DFT results

bare amorphous InGaZnO4, surface Zn atom (bonded to 3 O, and to Cl of the adsorbate; 1.7 Å below the adsorbate-free surface's top heavy atom) beside reacted BCl3 (split into BCl2 (on O and Zn) and Cl (on Ga)), coverage 0.86 per nm² | HSE06 ΔSCF on r²SCAN+rVV10 geometries (remark: its lab check passed, but had no case like this; one small patch, and a learned potential made the glass; other products may be lower) | Zn 2p3/2 BE shift from the substrate signal: 0.55 eV